DFT results

## single gas-phase pair of neutral Br and Zr atoms, lowest-energy electronic solution found
scalar-relativistic r2SCAN results
highest occupied molecular orbital energy at a separation of 0.3 Å: -3.85 eV
highest occupied molecular orbital energy at a separation of 0.35 Å: -4.65 eV
highest occupied molecular orbital energy at a separation of 0.4 Å: -4.52 eV
highest occupied molecular orbital energy at a separation of 0.45 Å: -4.45 eV
highest occupied molecular orbital energy at a separation of 0.5 Å: -3.14 eV
highest occupied molecular orbital energy at a separation of 0.6 Å: -3.12 eV

## gas-phase ionizing electron–CoOBr2 collision yielding Br + CoOBr⁺ + 2e with the ion in a rearranged structure
PBE0-D3(BJ)//ωB97X-D3(BJ) results
remark: not checked against measurements
thermochemical reaction threshold ΔE(0 K): 11.46 eV

## Pt (111), bare, reaction RuCp2 → Ru(C5H5)* + C5H5* (RuCp2 = bis(cyclopentadienyl)ruthenium), surface cell area 1.07 nm²
rev-vdW-DF2//r2SCAN+rVV10 results
remark: not checked against measurements; its electronic state is in doubt
reaction energy from the separated reactants to the adsorbed products, with the surface annealed: -2.23 eV

## 4H-silicon carbide, N–As defect pair (N_C–As_Si), 4H polytype, charge state 0, point group Cs
RPBE at r2SCAN's lattice results
mean N–Si distance (defect N to 3 Si neighbours): 1.764 Å

## PtTl2 (I4/mcm), geometry optimized at the r²SCAN level
r²SCAN results
average carrier speed at the Fermi level: 8.31 ×10⁵ m/s

## interstitial O2 in a-InGaZnO with In:Ga:Zn = 1:3:2, site next to a void, relaxing at q = 0 to triplet O2 with no O–metal bonds
HSE06 results
remark: a learned potential made the glass; not checked against measurements, and a related check on crystals missed; one site in one model
(0/2-) level's depth below the conduction band minimum: 0.89 eV
(0/-) level's depth below the conduction band minimum: 0.62 eV
(-/2-) level's depth below the conduction band minimum: 1.15 eV

## atomic Cl adsorbed on fluorinated rutile GeO2(110), with 5.6 terminal F and 5.6 bridging F per nm², coverage 0.93 per nm²
ωB97M-V//r2SCAN+rVV10 results
remark: not checked against measurements; depends on the slab's thickness
energy of adsorption, negative when adsorption is favorable: -0.12 eV
adsorption energy using one-half the total energy of free Cl2 as the zero: 1.13 eV

## Cu (111), bare, reaction HfCp(NMe2)3 → Hf(C5H5)(NMe2)2* + NMe2* (HfCp(NMe2)3 = (cyclopentadienyl)tris(dimethylamido)hafnium) at a full inhibitor layer of butyl(dimethylamino)dimethylsilane (bound by SiMe2(nBu)(NMe2) → SiC8H20N* + ½ H2; 1.3 per nm²), less one molecule per cell,, supercell area 1.48 nm², p_gas = 10 Pa
transition-state theory on r2SCAN+rVV10 results
remark: not checked against measurements; the inhibitors move aside, over an unknown barrier; with estimated vibrations
log10 of the prefactor of the reaction from the adsorbed state in s⁻¹ at 250 °C: 9.8
log10 of the rate constant from the adsorbed state in s⁻¹ at 250 °C: 1.4

## monoclinic (P21/c) Hf0.5Zr0.5O2 with Al on 6.25% of the cation sites, Ge on 3.12% of the cation sites and compensating vacancies on 1.56% of the O sites, stress-free, one quasi-random Zr15Hf14Al2GeO63 cell
HSE06 results
remark: not checked against measurements
shortest axis of the pseudocubic unit cell: 5.101 Å
intermediate edge length of the pseudocubic cell: 5.134 Å
max(a_pc, b_pc, c_pc): 5.317 Å

## a free-standing (100) film of 8 cation layers cut from rock salt (Fm-3m) MgO, 2×2 cell, with 1 × (O added as a peroxide) on each face per 35 Å² cell
LDA on r2SCAN+rVV10 geometries results
remark: not checked against measurements
surface energy σ (mean of both faces, relative to the crystal and free O2 at 0 K): 1.42 J m⁻²
energy relative to the bulk rock salt (Fm-3m) phase and free O2 at 0 K: 193.9 meV per cation
energy change on O2 uptake by the bare film to form peroxide, per oxygen atom added (negative if favored): 0.490 eV
magnitude of the vacuum potential step across the slab: 0.00 eV

## initially bare TiN(100) after substitution of 8.4 N per nm², each by 2 O, reaction N(surface) + O2(g) → 2 O(surface) + 1/2 N2(g), 0.71 nm² supercell
RPBE//r2SCAN+rVV10 results
remark: not checked against measurements; a rebuilt layer, which a real surface needn't reach
cumulative average reaction energy up to this coverage, starting from zero: -5.85 eV

## low-density a-InGaZnO4 (ρ = 5.24 g/cm³), O atom (bonded to 3 Zn at 1.87 to 1.92 Å), pristine, quenched model 8
LAK on r2SCAN geometries results
remark: such values missed their lab check; a learned potential made the glass
¹⁷O quadrupole coupling constant (C_Q): 2.97 MHz

## single Cr atom on freestanding 1H-MoSe2 monolayer with one Se vacancy in the top Se layer, adsorption minimum, atom coming from beneath the sheet
r2SCAN+rVV10 results
remark: this method missed its lab check
z − z_mid, with z_mid the mid-plane of the sheet: -3.14 Å

## single Co adatom on Co(0001) with 1/4 ML of adsorbed S
RPBE results
remark: the added element's arrangement is assumed
minimum adatom–S distance in the ground-state adsorption geometry: 2.29 Å
adatom height at the lowest-energy site, relative to the outermost atom of the clean surface: 0.17 Å
Bader charge at the preferred adsorption site: 0.44 e
unsigned Hirshfeld spin moment of the adatom in its ground-state adsorption site: 1.87 Bohr magnetons

## cyclo[C(CH(CH3)2)CH2CH2C(CH3)CHCH]* → cyclo[C(CH(CH3)2)CHCH2C(CH3)CHCH]* + H* on Ru(0001)
rev-vdW-DF2 results
remark: not checked against measurements
surface reaction energy ΔE, each adsorbate in its own cell: -0.86 eV

## bare (110)-oriented molybdenum surface, Si atom (bonded to 2 H and 2 Cl, and to 3 Mo of the surface) of intact adsorbed SiH2Cl2, at a coverage of 0.89/nm²
r2SCAN on r2SCAN+rVV10 geometries results
remark: at best metastable, as a reacted form is lower
ground-state partial charge on Si from Bader analysis: 1.63 e
Bader charge on Si in the core-hole state, including the charge of the hole: 0.67 e
change in adsorbate Bader electron population from the ground state to the core-hole state (overestimates electron transfer): 1.03